Simulation summary

LAK gives spinel Ir₂CuS₄ (r2SCAN-relaxed structure) a Sharvin conductance per unit area through the (001) plane of 0.304 ×10¹⁵ S/m², a Sharvin conductance per unit area through the (110) plane of 0.312 ×10¹⁵ S/m² and a Sharvin conductance per unit area through the (111) plane of 0.302 ×10¹⁵ S/m².
ωB97M-V/SMD//B3LYP-D4 predicts that the second transition state for HF-assisted hydrolysis of the Si–N bond in the silicon nitride cluster model Si(NH₂)₂(OH)-NHSiH₃ in aqueous solution (3 further explicit waters, etchant at 1 mol/L, associative path; at this point: H transfer) has a Si–N(leaving group) Wiberg bond index of 0.76, an IAO atomic charge at the Si centre of 1.76 e and an IAO atomic charge on the departing N atom of -1.18 e.
r2SCAN gives the W/TaN/W trilayer of bcc W(110) and approximately 10 Å of TaN quenched from the melt (small samples, N = 3, lowest-energy one taken, film stack named from the bottom layer upward, close-packed directions parallel) (remark: a learned potential made the glass) an areal Bader charge density of the bottom W of 2.4 e/nm², a net Bader charge per unit area of the TaN of -5.4 e/nm² and an electrons lost per unit area by the upper W (Bader analysis, negative if gained) of 3.0 e/nm².
r2SCAN + T-matrix and Boltzmann transport gives Sb incorporated on the Ga sublattice (Sb_Ga) in alpha-gallium sesquioxide [R3̄c, no. 167] (direction-averaged, defect charge +2, carrier-phonon scattering not included) (remark: this method missed its lab check on dopants that give free carriers; the defect's scattering is probably a little low) a lattice thermal conductivity κL (300 K, 1e17 defects/cm³) of 16.3 W m-1 K-1, a lattice thermal conductivity at 300 K for a defect concentration of 1 × 10¹⁸ cm⁻³ of 16.3 W m-1 K-1, a κ_lat(300 K) at a defect concentration of 1×10¹⁹ cm⁻³ of 16.2 W m-1 K-1, a phononic thermal conductivity at 300 K with 1 × 10²⁰ defects per cubic centimeter of 15.3 W m-1 K-1 and a lattice part of the thermal conductivity at 300 K with 1 × 10²¹ defects per cm³ of 11.0 W m-1 K-1.
HSE06 ΔSCF on r2SCAN+rVV10 geometries gives a C atom (in C9H17N2Zr; bonded to 3 H and N; one of 4 alike) of the adsorbed product of the step O-H* + ZrCp(NMe2)3 → O-Zr(C5H5)(NMe2)2* + HNMe2 on ZrO₂(1̄11) (monoclinic, hydroxylated, bridging OH at 4.5 nm⁻²) (adsorbate coverage of 0.75 per nm²) (remark: not checked against measurements; the product may have lower forms) a XPS chemical shift of C 1s relative to carbon bonded to 3 H and N in gaseous cyclopentadienyl tris(dimethylamino)zirconium of -0.83 eV.
transition-state theory on RPBE//r2SCAN+rVV10 gives the reaction HfCl4 → HfCl3* + Cl* (dissociative adsorption) on bare Mo(110) (1.12 nm² cell) (remark: r2SCAN+rVV10 missed its lab check on barriers) a log10 k (s⁻¹) for barrier crossing from the adsorbed state, 100 °C of 11.3, a log10 k (s⁻¹) for barrier crossing from the adsorbed state, 200 °C of 11.5, a log10 k (s⁻¹) for barrier crossing from the adsorbed state, 300 °C of 11.6 and a log10 k (s⁻¹) for barrier crossing from the adsorbed state, 400 °C of 11.7.
r2SCAN gives a Ga dangling bond (backed by three N) with added Cl near the interface of Al2SiO5 on GaN(0001) (depth 0.8 Å in the GaN, Ga-polar (0001) face against Al₂SiO₅, interface 1) (remark: one site in one model; one charge is only metastable; a lower structure may be missing; the passivant also bonds to other atoms; includes a wider rearrangement of the stack; the same calculation in HSE06 missed its lab check) a trap energy ET − EV for the +2/0 transition, with respect to the GaN valence band of -0.05 eV and a trap energy ET − EV for the +1/0 transition, with respect to the GaN valence band of -0.38 eV.
LAK on r2SCAN geometries gives a Zn atom (bonded to 4 O; 2.54 Å from the defect) at interstitial H (charge +1; as a hydroxyl; nearest metals Zn at 2.4 Å, Zn at 2.4 Å, Zn at 2.5 Å, Zn at 2.9 Å and Zn at 2.9 Å) in amorphous indium-zinc oxide (1:3 In:Zn) (remark: such values missed their lab check; a learned potential made the glass) a ⁶⁷Zn quadrupole coupling constant (C_Q) of 30.1 MHz.
harmonic transition-state theory on optB88-vdW//rev-vdW-DF2 predicts that splitting of chemisorbed Ru(C₂H₅)Cl₃ into adsorbed Ru(C₂H₄)Cl₃ and a hydrogen adatom on Al-terminated RuAl(100) (remark: the same calculation in rev-vdW-DF2 missed its lab check on barriers; the program warned about an electronic state) has a log10 of the backward rate constant in site⁻¹ s⁻¹ at 300 °C and unit coverages of -1.1.
PBEsol ΔSCF on r2SCAN+rVV10 geometries gives a Cl atom (bonded to Si; Cl-Si 2.09 Å) of intact adsorbed Si2Cl6 on bare C54-TiSi2(001) (coverage 0.64 per nm²) (remark: its lab check passed, but had no case like this; the thin slab distorts; the surface is metastable, as it has a lower form; partly dissociated, with a bond stretched by over 18%; at best metastable, as a reacted form is lower; a bond of the surface opens) a Cl 2p3/2 binding energy (referenced to the Fermi level, calibrated to one measured line) of 199.05 eV.
ωB97M-V/C-PCM//B3LYP-D4 gives the aqueous oxidation of the Si-Si bond of SiH-Si across the dimer of a nine-atom cage cut from Si(100) and capped with H (a cluster model of silicon) by H2O2 (3 additional explicit water molecules, 1 M etchant, stepwise oxidation) (remark: this method missed its lab check) an activation free energy at 25 °C (largest rise from the reactants or any earlier minimum) of 127.4 kJ mol⁻¹ and a log₁₀(k_TST/s⁻¹) per bond (25 °C, [etchant] = 1 M) of -9.5.
PBE0-D3(BJ) predicts that gaseous IrCp(C4H6) (C4H6: butadiene) has a shortest centre–ligand Ir–C bond length of 2.107 Å, a r_max(Ir–C), central atom to ligand of 2.248 Å, an intrinsic atomic orbital (IAO) charge of the central Ir atom of 0.78 e and a q(Ir) of the central atom from Bader analysis of 0.56 e.
PBEsol predicts that La-substituted polar orthorhombic ZrO₂ with La on 6.25% of cation sites and 1.56% of the O sites vacant to compensate it (coherently strained (111) film, -1% biaxial, disorder represented by one Zr₃₀La₂O₆₃ quasirandom cell, single ferroelectric domain, 1-axis long, 3-axis parallel to the fluorite-referenced polarization) (remark: not checked against measurements) has an elastic stiffness constant C44 of 78 GPa, an elastic stiffness constant C55 of 75 GPa and an elastic stiffness constant C66 of 105 GPa.
r2SCAN+rVV10 gives cation-deficient wurtzite Zn₀.₆₇Mg₀.₃₃O with 6.25% of cation sites vacant to compensate Y on 12.5% of cation sites (fully relaxed Zn₂₃Mg₁₆Y₆O₄₈ supercell, one special quasi-random structure) an effective coordination number of O of 3.8 and an average bond length of O of 2.001 Å.
RPBE//rev-vdW-DF2 predicts that the reaction RuCp(CO)* → Ru(Cp)* + CO* on Ru(10-11) has an activation energy from the adsorbed reactant of 0.29 eV.
ωB97M-V//PBE0-D3(BJ) gives the gas-phase reaction SiHF3 → SiF3 + H (remark: not checked against measurements) a ΔrH(298 K) of 422.1 kJ mol⁻¹.